First-principles data

Compound & Symmetry & Functional & Mean Ca Bader volume [Å3] & Mean Co Bader volume [Å3] & Mean B Bader volume [Å3] & Mean N Bader volume [Å3] \\
\hline
CaCo$_2$B$_2$N & I4/mmm, No. 139 & r2SCAN & 11.1 & 12.1 & 6.9 & 13.2 \\